According to DFT-r2SCAN, Al,Ti-codoped polar orthorhombic (Pca2_1) ZrO2 with Al on 12.5% and Ti on 6.25% of the cation sites and compensating vacancies on 3.12% of the O sites (relaxed lattice parameters and positions (zero stress), one Zr26Al4Ti2O62 SQS, no configurational averaging) (remark: not checked against measurements; uncertain, as one strain is very soft) has a B_H of 153 GPa and a Hill shear modulus, G_H of 71 GPa.
At the DFT (LDA) level, polar orthorhombic ZrO2 (space group 29) with cation-site Sb at 12.5% and compensating O vacancies on 3.12% of the O sublattice (relaxed lattice parameters and positions (zero stress), one Zr28Sb4O62 SQS, no configurational averaging) (remark: not checked against measurements; uncertain, as one strain is very soft) shows a B_H of 188 GPa and a Hill shear modulus, G_H of 86 GPa.
At the r2SCAN+rVV10 level, monoclinic HfO2, space group P21/c, with La on 12.5% and Ta on 12.5% of cation sites (relaxed lattice parameters and positions (zero stress), one Hf24La4Ta4O64 SQS, no configurational averaging) (remark: not checked against measurements) shows a B_H of 142 GPa and a Hill shear modulus, G_H of 87 GPa.
At the r2SCAN+rVV10 level, Y,Gd-codoped polar orthorhombic (Pca2_1) ZrO2 with Y on 6.25% and Gd on 6.25% of the cation sites and compensating vacancies on 3.12% of the O sites (relaxed lattice parameters and positions (zero stress), one Zr28Y2Gd2O62 SQS, no configurational averaging) (remark: not checked against measurements; a more distorted form of the stress-free polar phase is lower) shows a B_H of 207 GPa and a Hill shear modulus, G_H of 89 GPa.
At the r2SCAN+rVV10 level, Si:Hf0.5Zr0.5O2, tetragonal P42/nmc, 6.25% cation-site substitution with 3.12% O-site vacancies that are not charge-compensated (relaxed lattice parameters and positions (zero stress), one Hf15Zr15Si2O62 SQS, no configurational averaging) (remark: not checked against measurements; the tetragonal cell is distorted, and is tetragonal only on average) shows a B_H of 152 GPa and a Hill shear modulus, G_H of 52 GPa.
At the DFT-HSE06 level, polar orthorhombic Hf0.5Zr0.5O2 (space group 29) with cation-site Be at 9.38% and compensating O vacancies on 4.69% of the O sublattice (relaxed lattice parameters and positions (zero stress), one Zr15Hf14Be3O61 SQS, no configurational averaging) (remark: not checked against measurements) shows a B_H of 190 GPa and a Hill shear modulus, G_H of 89 GPa.
According to DFT-PBEsol, La,Al-codoped polar orthorhombic (Pca2_1) Hf0.5Zr0.5O2 with La on 6.25% and Al on 6.25% of the cation sites and compensating vacancies on 3.12% of the O sites (relaxed lattice parameters and positions (zero stress), one Hf14Zr14La2Al2O62 SQS, no configurational averaging) (remark: not checked against measurements; the polar phase is strongly distorted) has a B_H of 187 GPa and a Hill shear modulus, G_H of 72 GPa.
At the r2SCAN+rVV10 level, ZrO2:Al,Ce (P21/c monoclinic), Al on 6.25% and Ce on 3.12% of cation sites, compensating vacancies on 1.56% of O sites (relaxed lattice parameters and positions (zero stress), one Zr29Al2CeO63 SQS, no configurational averaging) (remark: not checked against measurements) shows a B_H of 176 GPa and a Hill shear modulus, G_H of 90 GPa.
According to DFT-HSE06, Sc-doped, O-deficient Pca2_1 ZrO2 with Sc on 6.25% of cation sites and O vacancies on 1.56% (charge-compensating) plus 1.56% (uncompensated) of the O sites (relaxed lattice parameters and positions (zero stress), one Zr30Sc2O62 SQS, no configurational averaging) (remark: not checked against measurements) has a B_H of 204 GPa and a Hill shear modulus, G_H of 100 GPa.
According to DFT-HSE06, polar orthorhombic Hf0.5Zr0.5O2 (space group 29) with cation-site Sr at 3.12% and compensating O vacancies on 1.56% of the O sublattice (relaxed lattice parameters and positions (zero stress), one Zr16Hf15SrO63 SQS, no configurational averaging) (remark: not checked against measurements) has a B_H of 205 GPa and a Hill shear modulus, G_H of 105 GPa.
According to r2SCAN+rVV10, t-phase ZrO2 (space group P42/nmc) with 3.12 cation% Lu and 3.12 cation% Ta (relaxed lattice parameters and positions (zero stress), one Zr30LuTaO64 SQS, no configurational averaging) (remark: not checked against measurements) has a B_H of 193 GPa and a Hill shear modulus, G_H of 67 GPa.
According to DFT-r2SCAN, the polar Pca2₁ phase of ZrO2 with 3.12 cat.% La and 3.12 cat.% Ta (relaxed lattice parameters and positions (zero stress), one Zr30LaTaO64 SQS, no configurational averaging) (remark: not checked against measurements) has a B_H of 196 GPa and a Hill shear modulus, G_H of 102 GPa.
At the r2SCAN+rVV10 level, cerium-doped Hf0.5Zr0.5O2, monoclinic P21/c polymorph, 3.12% cation-site doping (relaxed lattice parameters and positions (zero stress), one Zr16Hf15CeO64 SQS, no configurational averaging) (remark: not checked against measurements) shows a B_H of 173 GPa and a Hill shear modulus, G_H of 96 GPa.
According to r2SCAN+rVV10, t-Hf0.5Zr0.5O2:Y (P42/nmc) with 18.8% Y on the cation sublattice and 4.69% charge-compensating V_O on the O sublattice (relaxed lattice parameters and positions (zero stress), one Hf13Zr13Y6O61 SQS, no configurational averaging) (remark: not checked against measurements; the tetragonal cell is distorted, and is tetragonal only on average; nearer to cubic than to tetragonal) has a B_H of 205 GPa and a Hill shear modulus, G_H of 89 GPa.
According to DFT-HSE06, the polar Pca2₁ phase of HfO2 with 12.5 cat.% Lu and 12.5 cat.% Ta (relaxed lattice parameters and positions (zero stress), one Hf24Lu4Ta4O64 SQS, no configurational averaging) (remark: not checked against measurements) has a B_H of 204 GPa and a Hill shear modulus, G_H of 111 GPa.
At the r2SCAN+rVV10 level, tetragonal (P42/nmc) Hf0.5Zr0.5O2 co-doped with La on 6.25% and Si on 3.12% of the cation sites, with compensating vacancies on 1.56% of the O sites (relaxed lattice parameters and positions (zero stress), one Zr15Hf14La2SiO63 SQS, no configurational averaging) (remark: not checked against measurements; the tetragonal cell is distorted, and is tetragonal only on average) shows a B_H of 199 GPa and a Hill shear modulus, G_H of 62 GPa.
According to r2SCAN+rVV10, monoclinic ZrO2 of space group P21/c doped with Ga at a 6.25% cation-site fraction and F at a 3.12% anion-site fraction (relaxed lattice parameters and positions (zero stress), one Zr30Ga2O62F2 SQS, no configurational averaging) (remark: not checked against measurements) has a B_H of 197 GPa and a Hill shear modulus, G_H of 83 GPa.
At the r2SCAN+rVV10 level, tetragonal (P42/nmc) HfO2 doped with 18.8 at.% Ce (cation basis) (relaxed lattice parameters and positions (zero stress), one Hf26Ce6O64 SQS, no configurational averaging) (remark: not checked against measurements; the tetragonal cell is distorted, and is tetragonal only on average) shows a B_H of 221 GPa and a Hill shear modulus, G_H of 71 GPa.
According to DFT (LDA), the polar Pca2₁ phase of ZrO2 with 3.12 cat.% Y and 3.12 cat.% Nb (relaxed lattice parameters and positions (zero stress), one Zr30YNbO64 SQS, no configurational averaging) (remark: not checked against measurements) has a B_H of 221 GPa and a Hill shear modulus, G_H of 108 GPa.
At the r2SCAN+rVV10 level, the polar Pca2₁ phase of HfO2 with 3.12 cat.% Sc and 3.12 cat.% Nb (relaxed lattice parameters and positions (zero stress), one Hf30ScNbO64 SQS, no configurational averaging) (remark: not checked against measurements) shows a B_H of 226 GPa and a Hill shear modulus, G_H of 120 GPa.
At the r2SCAN+rVV10 level, t-Hf0.5Zr0.5O2:Er (P42/nmc) with 18.8% Er on the cation sublattice and 4.69% charge-compensating V_O on the O sublattice (relaxed lattice parameters and positions (zero stress), one Hf13Zr13Er6O61 SQS, no configurational averaging) (remark: not checked against measurements; the tetragonal cell is distorted, and is tetragonal only on average; nearer to cubic than to tetragonal) shows a B_H of 208 GPa and a Hill shear modulus, G_H of 90 GPa.
At the DFT-PBEsol level, polar orthorhombic (space group No. 29) ZrO2 with Sn on 6.25% of cation sites and uncompensated V_O on 1.56% of the O sublattice (relaxed lattice parameters and positions (zero stress), one Zr30Sn2O63 SQS, no configurational averaging) (remark: not checked against measurements) shows a B_H of 187 GPa and a Hill shear modulus, G_H of 95 GPa.
At the r2SCAN+rVV10 level, the polar Pca2₁ phase of ZrO2 with 6.25 cat.% Ga and 6.25 cat.% Ta (relaxed lattice parameters and positions (zero stress), one Zr28Ga2Ta2O64 SQS, no configurational averaging) (remark: not checked against measurements) shows a B_H of 193 GPa and a Hill shear modulus, G_H of 100 GPa.
According to r2SCAN+rVV10, La,Ga-codoped polar orthorhombic (Pca2_1) ZrO2 with La on 3.12% and Ga on 3.12% of the cation sites and compensating vacancies on 1.56% of the O sites (relaxed lattice parameters and positions (zero stress), one Zr30LaGaO63 SQS, no configurational averaging) (remark: not checked against measurements) has a B_H of 188 GPa and a Hill shear modulus, G_H of 100 GPa.